Relaxed structures from a DFT study of Ge on C's site next to N on C's site in C (Fd-3m)

They can include metastable forms, forms that only their symmetry keeps from distorting, and reference structures, such as a clean host or a free molecule. Many lattices were held, and may come from another functional. Learned potentials proposed many of the starting structures, and made any amorphous part.

A supercell with the defect (94 C, 1 Ge and 1 N atoms, charge -1), relaxed in r2SCAN:
96
Lattice="-7.1196 3.5598 3.5598 -7.1196 -5.3397 1.7799 0 1.7799 8.8994" pbc="T T T"
C -4.005 -2.232 1.33
C -2.206 -0.453 1.316
C -4.911 -3.161 2.189
C -3.082 -1.331 2.198
C -1.342 0.437 2.22
C -4.875 0.457 2.215
C -5.877 -2.332 3.017
C -3.855 -0.332 3.016
C -7.584 -4.028 3.109
C -7.557 -0.445 3.122
C -5.774 1.329 3.123
C -2.191 1.373 3.109
C -6.706 -3.156 3.99
C -10.23 -3.106 3.99
C -8.454 -1.33 4
C -6.693 0.464 4.033
C -3.055 0.506 3.989
C -8.452 2.229 4
C -4.895 2.218 4.001
Ge -4.778 -1.363 4.123
C -11.12 -2.241 4.872
C -7.557 -2.215 4.892
C -9.348 -0.452 4.891
C -2.193 -0.385 4.923
C -7.588 1.346 4.904
C -3.998 1.35 4.896
C -5.796 3.092 4.888
C -5.878 -0.323 5.046
C -8.43 -3.098 5.78
C -10.238 -1.373 5.753
C -13.798 -1.347 5.776
C -6.697 -1.317 5.825
C -8.475 0.436 5.802
C -4.91 0.507 5.848
C -1.294 0.486 5.782
C -6.694 2.224 5.796
C -3.11 2.224 5.787
C -3.016 -1.112 5.884
C -11.126 -0.527 6.622
C -7.534 -3.986 6.675
C -9.336 -2.235 6.668
C -5.749 -2.221 6.661
C -7.585 -0.453 6.705
C -3.971 -0.38 6.703
C -9.368 1.322 6.702
C -2.209 1.349 6.682
C -5.79 1.369 6.711
C -7.59 3.098 6.683
C -6.642 -3.112 7.553
C -12.034 -1.383 7.55
C -8.451 -1.359 7.576
C -4.875 -1.319 7.552
C -10.252 0.281 7.55
C -6.685 0.452 7.58
C -3.118 0.486 7.603
C -8.48 2.224 7.583
C -4.903 2.235 7.589
C -6.705 3.971 7.568
C -7.544 -2.235 8.445
N -11.177 0.833 8.402
C -11.128 -2.242 8.456
C -12.953 -0.524 8.455
C -9.332 -0.501 8.45
C -5.78 -0.443 8.451
C -7.579 1.334 8.461
C -3.999 1.355 8.481
C -5.79 3.107 8.468
C -8.443 -3.116 9.344
C -6.677 -1.337 9.331
C -12.028 0.292 9.336
C -4.894 0.443 9.35
C -8.492 0.45 9.325
C -10.236 -1.365 9.351
C -6.678 2.218 9.355
C -3.115 2.23 9.355
C -5.782 -2.25 10.204
C -9.34 -2.235 10.235
C -7.594 -0.437 10.208
C -5.781 1.323 10.24
C -9.368 1.388 10.208
C -7.552 3.12 10.237
C -4 3.124 10.228
C -11.13 -0.492 10.254
C -12.013 -1.352 11.134
C -8.466 -1.336 11.115
C -6.703 0.422 11.101
C -10.248 0.46 11.099
C -8.45 2.224 11.129
C -6.664 3.999 11.125
C -12.889 -0.454 12.007
C -9.346 -0.432 11.996
C -11.121 1.34 12.001
C -9.34 3.123 12.019
C -7.554 4.885 12.007
C -12.013 0.434 12.884
C -10.234 2.225 12.901

A supercell with the defect (94 C, 1 Ge and 1 N atoms, charge -1), relaxed in HSE06:
96
Lattice="-7.1196 3.5598 3.5598 -7.1196 -5.3397 1.7799 0 1.7799 8.8994" pbc="T T T"
C -4.005 -2.232 1.331
C -2.206 -0.453 1.316
C -4.91 -3.161 2.189
C -3.081 -1.332 2.198
C -1.342 0.437 2.22
C -4.875 0.457 2.215
C -5.878 -2.332 3.016
C -3.853 -0.331 3.015
C -7.584 -4.027 3.109
C -7.557 -0.445 3.122
C -5.775 1.329 3.123
C -2.191 1.374 3.108
C -6.706 -3.156 3.99
C -10.229 -3.106 3.989
C -8.453 -1.33 3.999
C -6.693 0.464 4.033
C -3.053 0.507 3.99
C -8.451 2.229 3.999
C -4.894 2.218 4
Ge -4.773 -1.364 4.128
C -11.12 -2.241 4.872
C -7.556 -2.215 4.892
C -9.348 -0.452 4.89
C -2.192 -0.382 4.922
C -7.588 1.345 4.904
C -3.998 1.35 4.897
C -5.796 3.093 4.888
C -5.879 -0.321 5.047
C -8.43 -3.098 5.78
C -10.237 -1.374 5.752
C -13.798 -1.347 5.776
C -6.697 -1.317 5.825
C -8.474 0.436 5.802
C -4.909 0.509 5.849
C -1.293 0.487 5.783
C -6.694 2.224 5.796
C -3.11 2.225 5.787
C -3.018 -1.11 5.882
C -11.126 -0.528 6.621
C -7.534 -3.985 6.675
C -9.336 -2.235 6.668
C -5.748 -2.222 6.66
C -7.585 -0.453 6.706
C -3.973 -0.376 6.706
C -9.369 1.32 6.703
C -2.21 1.349 6.683
C -5.791 1.37 6.712
C -7.591 3.098 6.683
C -10.25 0.28 7.548
C -6.642 -3.112 7.554
C -12.034 -1.382 7.55
C -8.451 -1.36 7.576
C -4.874 -1.318 7.553
C -6.685 0.452 7.58
C -3.117 0.487 7.604
C -8.48 2.224 7.584
C -4.903 2.236 7.59
C -6.706 3.97 7.568
C -7.544 -2.235 8.446
N -11.183 0.824 8.395
C -11.128 -2.241 8.457
C -12.954 -0.525 8.455
C -9.332 -0.501 8.45
C -5.78 -0.443 8.451
C -7.579 1.335 8.462
C -4 1.356 8.481
C -5.791 3.108 8.468
C -8.442 -3.116 9.344
C -6.677 -1.336 9.332
C -12.03 0.291 9.337
C -4.894 0.443 9.35
C -8.492 0.451 9.325
C -10.236 -1.365 9.351
C -6.678 2.218 9.355
C -3.114 2.229 9.355
C -5.783 -2.25 10.204
C -9.34 -2.235 10.235
C -7.594 -0.438 10.208
C -5.781 1.323 10.241
C -9.369 1.387 10.208
C -7.552 3.12 10.237
C -4 3.123 10.228
C -11.13 -0.493 10.254
C -12.013 -1.352 11.134
C -8.465 -1.336 11.115
C -6.704 0.422 11.101
C -10.247 0.46 11.099
C -8.45 2.224 11.128
C -6.664 3.999 11.125
C -12.889 -0.454 12.007
C -9.346 -0.431 11.996
C -11.121 1.34 12.001
C -9.34 3.123 12.018
C -7.554 4.885 12.007
C -12.013 0.434 12.884
C -10.233 2.225 12.901

A supercell with the defect (94 C, 1 Ge and 1 N atoms, charge -1), relaxed in PBEsol:
96
Lattice="-7.1196 3.5598 3.5598 -7.1196 -5.3397 1.7799 0 1.7799 8.8994" pbc="T T T"
C -4.005 -2.232 1.331
C -2.206 -0.453 1.315
C -4.91 -3.162 2.189
C -3.081 -1.332 2.197
C -1.342 0.436 2.22
C -4.876 0.457 2.214
C -5.88 -2.336 3.014
C -3.853 -0.329 3.012
C -7.584 -4.028 3.108
C -7.557 -0.445 3.122
C -5.775 1.329 3.122
C -2.19 1.373 3.108
C -6.706 -3.156 3.991
C -10.229 -3.106 3.99
C -8.453 -1.331 4
C -6.694 0.465 4.032
C -3.055 0.506 3.99
C -8.452 2.229 3.998
C -4.895 2.218 4
Ge -4.78 -1.361 4.121
C -11.12 -2.241 4.872
C -7.556 -2.215 4.892
C -9.348 -0.452 4.891
C -2.193 -0.385 4.92
C -7.589 1.346 4.904
C -3.998 1.349 4.896
C -5.796 3.092 4.887
C -5.882 -0.319 5.047
C -8.429 -3.098 5.78
C -10.237 -1.373 5.753
C -13.798 -1.347 5.776
C -6.697 -1.318 5.825
C -8.475 0.436 5.802
C -4.91 0.507 5.848
C -1.294 0.485 5.782
C -6.694 2.224 5.796
C -3.11 2.224 5.787
C -3.011 -1.113 5.888
C -11.127 -0.526 6.623
C -7.534 -3.985 6.675
C -9.336 -2.235 6.668
C -5.749 -2.22 6.661
C -7.586 -0.453 6.706
C -3.974 -0.38 6.703
C -9.368 1.322 6.702
C -2.21 1.348 6.682
C -5.791 1.37 6.712
C -7.59 3.098 6.682
C -10.249 0.282 7.549
C -6.642 -3.112 7.554
C -12.034 -1.381 7.55
C -8.451 -1.361 7.576
C -4.876 -1.318 7.553
C -6.686 0.452 7.58
C -3.118 0.485 7.603
C -8.48 2.224 7.582
C -4.903 2.236 7.59
C -6.705 3.971 7.568
C -7.544 -2.236 8.445
N -11.166 0.839 8.413
C -11.128 -2.242 8.456
C -12.952 -0.522 8.454
C -9.331 -0.502 8.451
C -5.78 -0.443 8.452
C -7.579 1.335 8.461
C -4 1.356 8.481
C -5.791 3.108 8.468
C -8.443 -3.117 9.344
C -6.677 -1.337 9.332
C -12.03 0.294 9.338
C -8.492 0.449 9.325
C -4.894 0.443 9.35
C -10.237 -1.364 9.351
C -6.678 2.218 9.355
C -3.115 2.23 9.355
C -5.783 -2.251 10.204
C -9.34 -2.235 10.235
C -7.594 -0.438 10.207
C -5.781 1.324 10.24
C -9.367 1.386 10.209
C -7.552 3.119 10.237
C -4 3.124 10.228
C -11.129 -0.493 10.256
C -12.014 -1.352 11.134
C -8.465 -1.336 11.115
C -6.704 0.423 11.101
C -10.248 0.459 11.1
C -8.45 2.224 11.128
C -6.665 3.999 11.124
C -12.889 -0.455 12.007
C -9.345 -0.432 11.996
C -11.121 1.339 12.001
C -9.341 3.122 12.018
C -7.554 4.885 12.006
C -12.012 0.433 12.884
C -10.234 2.224 12.901

A supercell with the defect (94 C, 1 Ge and 1 N atoms, charge -1), relaxed in RPBE:
96
Lattice="-7.1196 3.5598 3.5598 -7.1196 -5.3397 1.7799 0 1.7799 8.8994" pbc="T T T"
C -4.005 -2.232 1.331
C -2.206 -0.453 1.315
C -4.91 -3.161 2.19
C -3.081 -1.332 2.197
C -1.342 0.437 2.22
C -4.876 0.457 2.214
C -5.877 -2.334 3.017
C -3.853 -0.329 3.011
C -7.583 -4.028 3.108
C -7.557 -0.445 3.122
C -5.775 1.328 3.122
C -2.19 1.374 3.108
C -6.706 -3.156 3.991
C -10.229 -3.106 3.99
C -8.453 -1.331 3.999
C -6.695 0.465 4.031
C -3.055 0.507 3.989
C -8.452 2.229 3.998
C -4.895 2.218 4
Ge -4.774 -1.36 4.127
C -11.12 -2.241 4.872
C -7.556 -2.215 4.891
C -9.348 -0.452 4.891
C -2.194 -0.384 4.92
C -7.589 1.346 4.903
C -3.998 1.349 4.896
C -5.796 3.092 4.887
C -5.883 -0.319 5.047
C -8.429 -3.098 5.78
C -10.237 -1.374 5.753
C -13.798 -1.347 5.775
C -6.697 -1.318 5.825
C -8.475 0.436 5.802
C -4.91 0.509 5.848
C -1.294 0.485 5.782
C -6.695 2.224 5.796
C -3.11 2.224 5.787
C -3.016 -1.112 5.883
C -11.127 -0.526 6.622
C -7.534 -3.985 6.675
C -9.336 -2.235 6.668
C -5.749 -2.221 6.661
C -7.586 -0.453 6.706
C -3.974 -0.38 6.703
C -9.368 1.321 6.702
C -2.21 1.349 6.682
C -5.791 1.371 6.712
C -7.591 3.098 6.683
C -10.248 0.28 7.548
C -6.642 -3.112 7.554
C -12.034 -1.381 7.55
C -8.45 -1.361 7.576
C -4.876 -1.318 7.552
C -6.686 0.452 7.58
C -3.118 0.486 7.603
C -8.481 2.224 7.582
C -4.903 2.236 7.59
C -6.705 3.971 7.568
C -7.544 -2.236 8.445
N -11.165 0.834 8.414
C -11.128 -2.242 8.456
C -12.953 -0.522 8.454
C -9.33 -0.503 8.451
C -5.78 -0.443 8.451
C -7.579 1.334 8.461
C -4 1.356 8.481
C -5.791 3.108 8.468
C -8.443 -3.117 9.344
C -6.677 -1.337 9.332
C -12.031 0.292 9.34
C -8.492 0.449 9.325
C -10.236 -1.365 9.351
C -4.895 0.443 9.35
C -6.678 2.218 9.355
C -3.115 2.23 9.355
C -5.783 -2.251 10.204
C -9.34 -2.235 10.235
C -7.593 -0.438 10.208
C -5.781 1.324 10.241
C -9.369 1.386 10.208
C -7.553 3.119 10.237
C -4 3.124 10.228
C -11.129 -0.494 10.257
C -12.014 -1.353 11.135
C -8.465 -1.336 11.115
C -6.703 0.423 11.102
C -10.248 0.459 11.099
C -8.451 2.224 11.127
C -6.665 3.999 11.124
C -12.889 -0.455 12.007
C -9.345 -0.432 11.996
C -11.121 1.339 12.001
C -9.341 3.122 12.018
C -7.554 4.885 12.006
C -12.013 0.433 12.884
C -10.234 2.224 12.901
